Task: estimate the LAK on r2SCAN geometries result for an O atom (bonded to 3 In and 1 Zn; 3.13 Å from the defect) at an O vacancy (charge +2; the missing O was bonded to 2 In and 2 Zn; nearest metals Zn at 1.9 Å, Zn at 2.3 Å, In at 2.3 Å, In at 3.0 Å and Zn at 3.3 Å) in low-density a-InGaZnO₄ model with ρ = 4.75 g·cm⁻³ (remark: such values missed their lab check; a learned potential made the glass; the structure isn't a minimum in HSE06; includes a lasting rearrangement of the glass).
Answer: quadrupole coupling C_Q of ¹⁷O -3.20 MHz

Task: estimate the HSE06 on r2SCAN geometries result for an O atom (bonded to 4 Zn; 3.27 Å from the defect) at interstitial H (charge -1; as H on metal; nearest metals Zn at 1.6 Å, In at 2.1 Å, Zn at 2.6 Å, Zn at 3.2 Å and Zn at 3.2 Å) in amorphous In-Zn mixed oxide with a molar In-to-Zn ratio of 1:5 (remark: such values missed their lab check; a learned potential made the glass; usually not the lowest form at this charge).
Answer: quadrupole coupling C_Q of ¹⁷O -2.36 MHz

Task: estimate the HSE06 on r2SCAN geometries result for an O atom (bonded to 1 In, 2 Ga and 1 Zn at 1.88 to 2.56 Å) in amorphous mixed oxide of indium, gallium and zinc in the atomic proportions 2:1:1 (quenched structure 4, no defects) (remark: such values missed their lab check; a learned potential made the glass).
Answer: quadrupole coupling C_Q of ¹⁷O -2.86 MHz

Task: estimate the HSE06 on r2SCAN geometries result for an O atom (bonded to 1 In, 1 Ga and 1 Zn; to 1 Ga and 2 Zn without the defect; 2.87 Å from the defect) at an O vacancy (charge +2; the missing O was bonded to 2 In and 2 Zn; nearest metals In at 2.0 Å, In at 2.2 Å, Zn at 2.7 Å, Zn at 3.2 Å and Zn at 3.7 Å) in amorphous In-Ga-Zn oxide (In:Ga:Zn = 1:3:2) (remark: such values missed their lab check; a learned potential made the glass).
Answer: quadrupole coupling C_Q of ¹⁷O 5.22 MHz

Q: What does LAK on r2SCAN geometries give for an O atom (bonded to 3 In and 1 Zn at 2.08 to 2.37 Å) in amorphous In-Ga-Zn oxide (In:Ga:Zn = 4:2:3) (defect-free, quenched sample 2) (remark: such values missed their lab check; a learned potential made the glass)?
A: The quadrupole coupling C_Q of ¹⁷O is 3.23 MHz.